Computed values

## BaAg4Te3 (Cmcm), wavelength: 850, thickness: 1500, diameter: 30, bias: 3, gap: HSE06, bands: hse06
HSE06, with r2SCAN's spin-orbit correction results
calculated bandgap of the photodiode absorber: 0.71 eV

## AgBC4N4 (P-43m)
HSE06, with r2SCAN's spin-orbit correction results
calculated bandgap of the photodiode absorber: 5.84 eV